DFT results

Crystal  Space group  Case  Theory  Result
CdHgTe2  -  (11-20)-oriented film, t_film ≈ 7 Å, surface ∥ parent {110}_cubic, outermost Te → S  DFT-PBE  average nearest-neighbor distance 2.641 Å; vertical height h between the lowest and highest atoms 4.279 Å; distance from a substituted site to the nearest host atom in the film 2.584 Å
BiAsN2F2  C2/c, monoclinic  -  PBE+D3(BJ)  mean interlayer spacing ⟨d⟩ 6.081 Å